Computed values

compound	space group	system	theory	remark	density of states within about 0.4 eV of the Fermi energy [states/eV per atom]
VSiC₂	P3m1	substitutional B impurity at the Si site (B_Si) (site 2 of 2), substituted fraction x = 1/8	r2SCAN+SOC	doubtful: the average over energy may be far from the value at the Fermi level itself, and can even change the other way	0.358